crystal, space group, case, functional, remark, result
Cd5ZnTe2S2Se2, Cm, -, DFT-HSE06, -, formation energy -0.7 eV per atom
intermetallic Pd2CuSn4, R-3m, "+1.8% shear, axes [0001] and [1-100]", DFT-r2SCAN, without LO-TO splitting, highest Γ-point phonon frequency 214 cm^-1
indium selenide (InSe), I4/mmm, -, r2SCAN+D3(BJ), -, electronic density of states near the Fermi level (within about 0.2 eV) 0.063 states/eV per atom; ΔE relative to R3m 46.78 meV per atom
barium lead telluride (BaPbTe2), R-3m, -, DFT-HSE06, -, calculated bandgap energy 2.2 eV
intermetallic Zr3AgZn2, P4/mmm, -, DFT-PBEsol, without LO-TO splitting, highest Γ-point phonon frequency 193 cm^-1
lead selenide (PbSe2), I4/mcm, under 1 GPa, DFT-HSE06, -, cell volume per atom 27 Å³ per atom
Ti3Ru5, P-6m2, on the lattice of Mo3Ru5, DFT-r2SCAN, -, electronic density of states near the Fermi level (within about 0.2 eV) 1.045 states/eV per atom
hafnium tin platinum selenide (HfSnPt2Se8), P2/m, +2.4% uniaxial strain parallel to [100], r2SCAN+rVV10, -, calculated bandgap energy 0.4 eV
MnIr2Ga, Fm-3m, -, PET-OMat-S (machine-learned potential), -, minimum optical phonon frequency ω_min at the Γ point (imaginary modes negative) 138.1 cm^-1
HfSn4Se9Te, P3m1, -, DFT-HSE06, doubtful: it includes the strain energy of another functional's geometry, formation energy -0.6 eV per atom
intermetallic ZnTiPt6, P4/mmm, -, DFT-PBEsol, -, cell volume per atom 15 Å³ per atom
intermetallic TiRhCuSn, F-43m, -, DFT-HSE06, -, calculated bandgap energy 0.3 eV
gold silicide (Au5Si), P-62m, -, vdW-DF3-opt2, doubtful: it includes the strain energy of another functional's geometry, formation energy 0.1 eV per atom
lead zinc telluride (PbZn3Te4), P-43m, -, PET-OMat-S (machine-learned potential), -, formation energy -0.3 eV per atom
magnesium cadmium zinc telluride (MgCdZnTe3), R3m, -, DFT-r2SCAN, -, cell volume per atom 33 Å³ per atom
ordered AuCd0.5Zn0.5, P4/mmm, -, DFT (LDA), without LO-TO splitting, highest Γ-point phonon frequency 173 cm^-1
beryllium phosphide (BeP), C2/m, -, PET-OMat-S (machine-learned potential), -, cell volume per atom 12 Å³ per atom
Y2IrNiB2N2, P-4m2, -, DFT-PBEsol, -, cell volume per atom 12 Å³ per atom
intermetallic ZrInSn, Cmcm, -, SevenNet-0 (machine-learned potential), -, bulk modulus K 75 GPa
intermetallic MgInCu3Ag, R3m, -, PET-OMAD-S (machine-learned potential), -, arithmetic mean of the Voigt and Reuss shear moduli 38.84 GPa; VRH-averaged elastic modulus E 102.9 GPa; elastic constant C11 153.2 GPa; elastic constant C12 72.56 GPa; elastic constant C13 67.74 GPa; elastic constant C33 157.8 GPa
GaAl5PAs5, P3m1, +2.4% biaxial strain in the (0001) plane, DFT-PBEsol, -, calculated smallest valence-to-conduction band gap at the same k-point 0.945 eV
intermetallic PdNiIn3, P3m1, -, DFT-HSE06, -, calculated bandgap energy 0.0 eV
CaYSbS, R3m, -, PET-OMat-S (machine-learned potential), -, arithmetic mean of the Voigt and Reuss shear moduli 30.88 GPa; VRH-averaged elastic modulus E 77.02 GPa; elastic constant C11 86.69 GPa; elastic constant C12 29.66 GPa; elastic constant C13 34.98 GPa; elastic constant C33 84.54 GPa
InAl2BP4, Amm2, -, HISS+SOC, -, calculated bandgap energy 1.6 eV
intermetallic ZrCu2Ni2Ga, Imm2, -, r2SCAN+rVV10, -, electronic density of states near the Fermi level (within about 0.4 eV) 0.558 states/eV per atom
IrSbP, P21/c, "+3% biaxial strain in the (001) plane, other dimensions held", DFT-r2SCAN, doubtful, mean electronic dielectric constant ε∞ 19.43; directionally averaged long-wavelength refractive index 4.408
ordered Ge0.75Sn0.25, P-6m2, -, DFT-PBEsol, without LO-TO splitting, highest Γ-point phonon frequency 269 cm^-1
copper aluminum bismuth selenide (CuAl2BiSe2), I-4m2, -, TASK, -, effective mass of electrons 0.15 mₑ
NaAgLiRhH6, F-43m, -, r2SCAN+D3(BJ)-ATM, -, harmonic mean of the directional hole effective masses 0.939 mₑ; highest Gamma-point phonon wavenumber of the calculated cell 2080 cm^-1
W2MoGeC4, P3m1, -, PET-OMat-S (machine-learned potential), without LO-TO splitting, highest Γ-point phonon frequency 696 cm^-1
ScSbS2F2, Pmn21, -, rVV10, doubtful, harmonic mean of the directional hole effective masses 1.023 mₑ
Al2Ga2TeSe2S, Pm, -, r2SCAN+D3(BJ), -, harmonic mean of the directional hole effective masses 0.447 mₑ; highest Gamma-point phonon wavenumber of the calculated cell 406.2 cm^-1; excess enthalpy over a mechanical mixture of Pm Ga4TeSe2S and Pm Al4TeSe2S -30.04 meV per atom